aqueous Si–N bond cleavage in SiF3-NHSiH3 (Si3N4 cluster model) by H2O with the assistance of HF, 1 M etchant, 3 more waters treated explicitly, associative channel by PBE0-D3(BJ)/SMD//B3LYP-D4 (remark: this method missed its lab check; the change with temperature is unreliable; another path, with a much lower barrier, may be taken instead; rough, as its top isn't a saddle; ωB97M-V's Si-N barriers are far below those from measured etch rates) -> log10(k_Eyring/s⁻¹) per bond at 80 °C with 1 mol/L etchant 7.0
beta-ZrNiH (No. 63), at the r2SCAN equilibrium geometry, lattice constants ordered a < c < b by PBEsol + Boltzmann transport with a constant mean free path (remark: not checked against measurements) -> transverse ordinary magnetoresistance Δρ/ρ_0 (three-axis mean, B × mean free path = 100 T·nm) 1.3 %, transverse ordinary magnetoresistance Δρ/ρ_0 (three-axis mean, B × mean free path = 1000 T·nm) 31 %, longitudinal Lorentz-force magnetoresistance Δρ/ρ_0 (three-axis mean, B × mean free path = 100 T nm) 0.94 %, longitudinal Lorentz-force magnetoresistance Δρ/ρ_0 (three-axis mean, B × mean free path = 1000 T nm) 17 %
2H-tungsten disulfide (No. 194), hydrogen interstitial defect next to a hydrogen interstitial defect, 2H polytype, at the measured lattice, charge 0, C2h symmetry by r2SCAN -> length of the defect's H-H bond 0.748 Å, total magnetic moment (spin contribution) 0 μ_B
HfCl4 adsorbed on fluorinated wurtzite ZnO(10-10), with 11.9 F per nm², coverage 0.75 per nm², intact by HSE06-D3//r2SCAN+rVV10 (remark: not checked against measurements; the surface is metastable, as it has a lower form; at best metastable, as a reacted form is lower in r2SCAN+rVV10; a bond of the surface opens) -> adsorbate binding energy E_b (more negative = stronger binding) -2.16 eV
unimolecular gas-phase decomposition of Zr(OH) to Zr + OH by B2GP-PLYP-D3(BJ)//ωB97X-D3(BJ) (remark: not checked against measurements; spin-contaminated; an atom's spin-orbit lowering may be too small) -> bond strength (BDE, 0 K) 5.16 eV
Cl substituting for Cu at the metastable form of the coincidence interface of Al-terminated θ-CuAl2(001) with N-terminated WC-type TaN(0001), 1.08 nm² of interface per solute atom, surface cell ratio 3:15, relative rotation 15°, residual TaN strain 0.1% / -3.7% by PBEsol (remark: the same calculation in r2SCAN missed its lab check; an idealized interface, with no sites tried inside the TaN; the clean interface may be only metastable; a lower structure may exist; the fracture surfaces are metastable; a lower, rearranged form isn't counted; the conductor would break within itself first) -> solute-induced change in the work of separation per solute atom in the Rice-Wang model, solute on the CuAl2 side after fracture (negative = embrittling) -1.17 eV
molybdenum (No. 229), Si substituting for Mo at the unstable stacking fault for 1/2[11-1] slip on (112) by PBEsol on r2SCAN geometries (remark: not checked against measurements) -> segregation energy at the site closest to the fault plane (negative = bound) -0.725 eV
w-aluminum nitride, aluminum-site silver, most stable geometry for each charge state by r2SCAN (remark: not checked against measurements) -> V_rel (q = -1, E_F = VBM) 9.7 Å^3, trace of the relaxation volume tensor for q = -1, E_F at the CBM 2.9 Å^3, change in formation energy per unit tensile biaxial strain in the (001) plane for charge state -1 with the Fermi level at the valence band maximum -341 meV/%, dE_f/dε (uniaxial stress ∥ [100], tensile ε > 0, q = -1, E_F = E_VBM) -122 meV/%
gas-phase reaction InMe2(OSiH3) → InMe(OSiH3) + Me by a collision-limit estimate on r2SCAN-D4//PBE0-D3(BJ) (remark: not checked against measurements) -> maximum possible log10 k∞ at 200 °C, k∞ in s⁻¹ -7.7, maximum possible log10 k∞ at 300 °C, k∞ in s⁻¹ -3.2, maximum possible log10 k∞ at 400 °C, k∞ in s⁻¹ -0.1
pristine (111) facet of Au, ordered monolayer of the carboxylic acid C5H10O2 (R-COOH → RCOO* + ½ H2, R = butyl), 4.58 × 10¹⁴ molecules/cm², 1 per cell by rev-vdW-DF2 (remark: this kind of calculation missed its lab check; such tilts were far too large; without the herringbone reconstruction) -> chain tilt angle from the surface normal 40 deg
gas-phase electron-impact dissociative ionization e + TaCl5(C2H4) → TaCl4(C2H4)⁺ + Cl + 2e by PBE0-D3(BJ)//ωB97X-D3(BJ) (remark: not checked against measurements) -> minimum energy thermochemically required for the reaction at 0 K 10.55 eV
SiBr2I* dissociation to SiBrI* + Br* over Si-terminated HfSi(210) (lattice constants b < c < a) by rev-vdW-DF2 -> Si-Br bond length in the transition state (breaking bond) 2.98 Å, imaginary frequency of the transition state (magnitude, rigid slab) 68 cm-1, net atomic Bader charges summed over the adsorbate in the transition state -0.86 e, ZPVE correction to the forward barrier height -0.01 eV
clean β-Ga2O3(010), reaction Ga* + MoF6(g) → [1 Mo in Ga's place, with 3 F adsorbed]* + GaF3(g) at a top Ga atom (originally bonded to 3 O), in-plane supercell area: 1.37 nm2 by rev-vdW-DF2//r2SCAN+rVV10 (remark: not checked against measurements; the surface is metastable, as it has a lower form) -> reaction energy of the conversion -3.43 eV
intermediate in the aqueous oxidation of the Si-Si bond of SiF-Si at a corner of a ten-atom cage cut from silicon and capped with H, as on a (111) face (a cluster model of silicon) by peracetic acid, 3 further explicit waters, etchant at 1 mol/L, multistep oxidation; at this point: adduct by ωB97M-V/SMD//B3LYP-D4 -> Wiberg bond order between the central Si and the leaving Si 0.83, central Si atomic charge (IAO) 0.71 e, leaving-silicon IAO charge 0.10 e, Wiberg index of the Si–O bond just formed 0.30
Ge(100)-(2×1) with every dimer capped by one OH and one H, the OH groups aligned on one side of the row, C atom (in C9H24HfN3; bonded to 3 H and N; one of 3 alike) of the adsorbed product of the step O-H* + Hf(NEtMe)4 → O-Hf(NEtMe)3* + HNEtMe, coverage 0.78 × 10¹⁴ cm⁻² by r2SCAN ΔSCF on r2SCAN+rVV10 geometries (remark: not checked against measurements; the product may have lower forms) -> XPS chemical shift of C 1s referenced to C bonded to 3 H and one N in TEMAHf vapor -0.28 eV, initial-state contribution to the C 1s core-level shift relative to C bonded to 3 H and N in gas-phase Hf(NEtMe)4 0.52 eV, final-state contribution to the C 1s core-level shift relative to C bonded to 3 H and N in gas-phase Hf(NEtMe)4 -0.80 eV
amorphous In-Ga-Zn-O (In:Ga:Zn = 2:1:1), O atom (bonded to 2 In and 1 Zn; to 2 In, 1 Ga and 1 Zn without the defect; 3.82 Å from the defect) at interstitial H (charge +1; as a hydroxyl; nearest metals In at 2.5 Å, Ga at 2.7 Å, In at 2.7 Å, In at 2.8 Å and In at 3.1 Å) by r2SCAN (remark: not checked against measurements; a learned potential made the glass; without the cell's charged background, about 0.2 eV higher per unit of positive charge; with the core hole its sign may differ) -> initial-state O 1s core-level shift (CLS) from the mean O binding energy in the defect-free film -0.31 eV, O 1s binding energy shift in the initial-state approximation, relative to the same atom without the defect -0.04 eV
2,3-dimethyl-1,3-butadiene adsorbed on α-cristobalite SiO2(101) with 4.9 single silanols per nm², non-dissociative adsorption, θ = 0.61 nm⁻² by r2SCAN+rVV10 -> d_min(C_ads···H_surf), nonbonded 2.15 Å
aqueous half-reaction [Cu(C3H6NO2)(H2O)4]⁺ + e⁻ ⇌ [Cu(C3H6NO2)(H2O)] + 3 H2O, ligand, in any protonation state: L-alaninate by ωB97M-V/SMD//B3LYP-D4 with no outer waters and a literature proton hydration energy (remark: this method missed its lab check; the method's mean absolute error on like measurements is 0.49 V) -> E⁰ vs. standard hydrogen electrode 0.33 V
transition state of the gas-phase ligand metathesis of SiCl(CH3)3 with BH3 yielding SiHCl(CH3)2 and BH2CH3, singlet PES by ωB97X-D3(BJ) -> forming B–C bond length 1.68 Å, Mayer bond order between the bond-forming B and C atoms 0.85
cleavage of adsorbed CH3NH2 into adsorbed CH2NH2 and one H adatom on the Si-terminated (021) face of TiSi2 in the C49 structure (lattice constants ordered a < c < b) by rev-vdW-DF2 (remark: not checked against measurements) -> reaction energy with each species adsorbed separately -0.45 eV
Sr2Au6Ga3 (No. 167), structure optimized with r2SCAN by HSE06 -> v_F (Fermi-surface average) 7.29 ×10⁵ m/s
gas-phase conversion of TiBr4 to Ti(NH2NH)Br3 via protonolysis by N2H4 with release of HBr by PW6B95-D3(BJ)//ωB97X-D3(BJ) (remark: the same calculation in ωB97M-V missed its lab check on activation energies; one step's saddle wasn't found in DFT) -> enthalpy of the singlet transition state for step 2 of 2 relative to the separated reactants at 298 K -7.0 kJ mol⁻¹
the reaction TiCl4* + H* → TiCl3* + HCl* on Si-terminated TiSi(210) (axes b < c < a) by harmonic transition-state theory on RPBE//rev-vdW-DF2 -> log10 of the forward rate coefficient in s⁻¹ per surface site at 200 °C, for unit coverages of the reactants -0.7, log10 of the forward rate coefficient in s⁻¹ per surface site at 300 °C, for unit coverages of the reactants 1.8, log10 of the forward rate coefficient in s⁻¹ per surface site at 400 °C, for unit coverages of the reactants 3.5, log10(k_rev/s⁻¹) at 300 °C, per site at unit coverages 8.0
wurtzite AlN containing 33.3 at.% gallium relative to total cations, unstressed, one Al32Ga16N48 SQS, uniform polarity inversion across the flat-layer hexagonal state by PBEsol (remark: not checked against measurements) -> polarization switching barrier 316.0 meV per formula unit, end-point energy difference of the switching path (final minus initial) at fixed dopant arrangement 0.0 meV per formula unit
Cu at the Σ3 (112)[1-10] symmetric tilt grain boundary in fcc Rh, one solute atom per 0.71 nm² by RPBE (remark: the same calculation in r2SCAN missed its lab check) -> solute binding energy at the most stable site relative to a substitutional site in bulk Rh, negative if bound -0.12 eV
reaction 2 Ni(CO)4(g) + 1/2 Si2H6(g) → Ni2Si(s) + 8 CO(g) + 3/2 H2(g) by ωB97M-V with measured sublimation enthalpies and rev-vdW-DF2's formation energy of the solid (remark: this method missed its lab check) -> enthalpy of reaction at 298 K -0.39 eV
hydroxylated rutile SnO2(110), with 4.7 terminal OH and 4.7 bridging OH per nm², reaction OH* + BuSH → SBu* + H2O (BuSH = butanethiol), 1.29 nm² cell by r2SCAN+rVV10 (remark: sensitive to the slab's thickness) -> Bader atomic charge of the Sn atom taking part in the reaction, at the transition state 2.46 e, Bader atomic charge of the O atom taking part in the reaction, at the transition state -1.27 e, Bader atomic charge of the S atom taking part in the reaction, at the transition state -0.51 e, Bader atomic charge of the H atom taking part in the reaction, at the transition state 0.58 e
gas-phase dissociative ionization e⁻ + SH(NMe2) → S(NMe2)⁺ + H + 2 e⁻ by r2SCAN-D4//ωB97X-D3(BJ) (remark: not checked against measurements) -> minimum energy thermochemically required for the reaction at 0 K 10.58 eV
AlB2-type hafnium diboride (No. 191), structure optimized with r2SCAN by r2SCAN + Boltzmann transport with a constant relaxation time (remark: this method missed its lab check on Hall coefficients for a constant mean free path) -> ordinary Hall effect (OHE) coefficient in a weak a-axis magnetic field at 295 K (negative for electrons) -20.1 ×10⁻¹⁰ m³/C, ordinary Hall resistivity per unit field ρ_H/B at 295 K for weak B along c (negative for electron-like conduction) -11.7 ×10⁻¹⁰ m³/C, direction-averaged initial slope dρ_H/dB of the ordinary Hall resistivity at 295 K (negative if electron-like) -17.3 ×10⁻¹⁰ m³/C
SiClCH3* → SiCH3* + Cl* on the Si-terminated tetragonal WSi2(112) surface by harmonic transition-state theory on r2SCAN+rVV10//rev-vdW-DF2 (remark: the same calculation in rev-vdW-DF2 missed its lab check on barriers) -> 200 °C forward rate constant, log10(k/s⁻¹) 8.5, 300 °C forward rate constant, log10(k/s⁻¹) 9.2, 400 °C forward rate constant, log10(k/s⁻¹) 9.7, log10(k_rev/s⁻¹) at 300 °C, per site at unit coverages 6.1
an intermediate of the gas-phase ligand exchange MoOCl4 + AlH3 → MoH(O)Cl3 + AlH2Cl, singlet, with both the old and the new bonds by ωB97X-V -> Mo–Al distance for the extra bond between the two reactants 3.18 Å, MBO of the extra Mo–Al bond between the two reactants 0.20, total Hirshfeld charge of the reactant 1 fragment -0.03 e
the gas-phase dissociative ionization e⁻ + Sn(NH2)2 → Sn(NH2)⁺ + NH2 + 2 e⁻ by r2SCAN-D4//ωB97X-D3(BJ) (remark: not checked against measurements) -> minimum energy thermochemically required for the reaction at 0 K 9.78 eV